* monoclinic Sc₂GaAlN₄ [No. 6], neutral Sc_Al, 32-atom supercell, referenced to the pure elements: r2SCAN ΔE_f -0.4 eV
* D019 Ti₃Sn [No. 194], (101̄1)-oriented surface, film thickness 10.3 Å: r2SCAN calculated energy band gap 0.0 eV
* monoclinic BaMg₂SbBi [No. 8]: GAM volume per atom 36 Å^3/atom
* Cd2OS [Cm], (010) surface, 7.7 Å film: LDA EA 4.9 eV
* orthorhombic Ba₆Mg₂In [No. 69], (100)-oriented surface, film thickness 12.1 Å: r²SCAN+SOC WF 2.5 eV
* tetragonal PbClI [No. 129], (100)-oriented surface, film thickness 9.5 Å: mBEEF calculated min. direct gap 3.068 eV
* rhombohedral Mg₂Cd₃SSe₄ [No. 160]: PBEsol electron band mass 0.11 mₑ
* CaTlTeI [R3m], sheet, 3 layers: r²SCAN+rVV10 (remark: doubtful) WF 6.1 eV